First-principles data

compound & space group & system & theory & largest local d moment surviving at long times in the paramagnet [Bohr magnetons] & maximum equal-time d-shell moment [Bohr magnetons] \\
\hline
monoclinic Fe$_3$Pt$_2$Pd (001) & P2/m & 19.6 Å film & PBEsol+DMFT & 2.850 & 2.981 \\